First-principles data

crystal; space group; case; method; cell parameter a [Å]; c [Å]; average bond length at the dopant site (6 nearest neighbors) [Å]; per-atom volume change ΔV/V0 [%]
Cr3Ta2NbC6; P3m1; chlorine on the carbon site (site 5 of 6), 1-in-24 replacement; PBEsol; 3.087; 14.44; 2.439; 2.268